DFT results

With HSE06@PBE, we obtain for GaAl2As3 (I-4m2) a computed E_g of 1.8 eV.
With DFT-LDA, we obtain for the orthorhombic Ni3AgZn4(010) surface (Cmmm) (6.0 Å thick film) a computed E_g of 0.0 eV.
Calculations on a two-dimensional (2D) nanosheet of monoclinic Bi3SbTe6 (Pm) (1L) with PBE+D3(BJ) yield a computed E_g of 0.9 eV.
With SCAN, we obtain for the monoclinic FePtSi2(001) surface (P2_1) (14.1 Å thick film) (remark: doubtful) a computed E_g of 0.0 eV.